{"formula": "tetragonal InAsS4", "sg": "I-4, No. 82", "case": "negative charge carriers (e⁻)", "xc": "r²SCAN + SOC", "Seebeck coefficient S at T = 300 K and doping concentration 1e+18 cm⁻³ [uV/K]": -474, "Seebeck coefficient S at T = 300 K and doping concentration 1e+19 cm⁻³ [uV/K]": -279, "Seebeck coefficient S at T = 300 K and doping concentration 1e+20 cm⁻³ [uV/K]": -110, "Seebeck coefficient S at T = 300 K and doping concentration 1e+21 cm⁻³ [uV/K]": -29}
{"formula": "orthorhombic Na2S·5H2O", "sg": "Cmcm, No. 63", "case": "negative charge carriers (e⁻)", "xc": "r²SCAN + SOC", "Seebeck coefficient S at T = 300 K and doping concentration 1e+18 cm⁻³ [uV/K]": -384, "Seebeck coefficient S at T = 300 K and doping concentration 1e+19 cm⁻³ [uV/K]": -196, "Seebeck coefficient S at T = 300 K and doping concentration 1e+20 cm⁻³ [uV/K]": -60}
{"formula": "monoclinic VHfO4F", "sg": "C2/m, No. 12", "case": "mobile holes (h⁺)", "xc": "HSE06 + SOC", "remark": "The holes are so heavy that they may hop rather than move in bands, which the calculation assumes", "Seebeck coefficient S at T = 300 K and doping concentration 1e+18 cm⁻³ [uV/K]": 782, "Seebeck coefficient S at T = 300 K and doping concentration 1e+19 cm⁻³ [uV/K]": 584, "Seebeck coefficient S at T = 300 K and doping concentration 1e+20 cm⁻³ [uV/K]": 385, "Seebeck coefficient S at T = 300 K and doping concentration 1e+21 cm⁻³ [uV/K]": 185}
{"formula": "tetragonal VTaCu6S8", "sg": "P-4m2, No. 115", "case": "mobile holes (h⁺)", "xc": "r²SCAN + SOC", "remark": "The undoped crystal's own electrons and holes change the coefficient by 10 μV/K or more up to 10¹⁸ per cm³ at 900 K, and the second set's often at heavier doping and lower temperature too. Those values hang on the gap, and on giving electrons and holes the same relaxation time. r2SCAN usually makes a gap too narrow. HSE06 gives these bands a gap of 2.14 eV", "Seebeck coefficient S at T = 300 K and doping concentration 1e+18 cm⁻³ [uV/K]": 571, "Seebeck coefficient S at T = 300 K and doping concentration 1e+19 cm⁻³ [uV/K]": 377, "Seebeck coefficient S at T = 300 K and doping concentration 1e+20 cm⁻³ [uV/K]": 206, "Seebeck coefficient S at T = 300 K and doping concentration 1e+21 cm⁻³ [uV/K]": 76}